Simulation summary

When gallium at the silicon position adjacent to potassium in an interstitial position in alpha-quartz silicon dioxide (charge +1, spin 1/2, about C1 symmetry, nucleus: Si with 4 O at 1.59 to 1.69 Å, 1.69 Å from the atom with the most spin) is calculated with r²SCAN on HSE06 geometries (remark: HSE06, which gave the structure, may spread the hole too far), the net spin on the atom (in its Voronoi cell) is -0.010 electrons.
We ran HSE06 hybrid DFT on Au on Si's site next to interstitial vanadium (V, which isn't a vacancy) in diamond cubic Si (Fd-3m) (charge 0, spin 1, about C3v symmetry, nucleus: V with 9 Si at 2.46 to 2.75 Å and 1 Au at 2.58 Å, part of the defect and with the most spin) (remark: not checked against measurements) and found that its quadrupole coupling eQVzz/h of ⁵¹V is -1.12 MHz and its field-gradient asymmetry η is 0.00.
When a Si atom (in H6NSi2; bonded to 3 H and N; one of 2 alike) of reacted trisilylamine (split into H6NSi2 (on Hf) and SiH3 (on O)) on F-terminated monoclinic HfO2(001) (7.6 bridging F/nm²) (coverage 0.95 per nm²) is calculated with HSE06 ΔSCF on r²SCAN+rVV10 geometries (remark: its lab check passed, but had no case like this; one of several forms of this termination; the surface is metastable, as it has a lower form; other products may be lower), the core-level Si 2p3/2 binding energy (from the vacuum level of the adsorbate-free surface, calibrated to one measured line) is 106.27 eV.